HSE06 gives Li2HgZrF8 (I-4) a calculated smallest valence-to-conduction band separation at the same k-point of 6.34 eV.
PBE gives orthorhombic Hf2LiN3 (Immm, #71) a ρ_calc of 7.50 g/cm3, a decomposition energy (negative if stable) of 21 meV per atom and an atomization energy per atom of 6.46 eV atom⁻¹.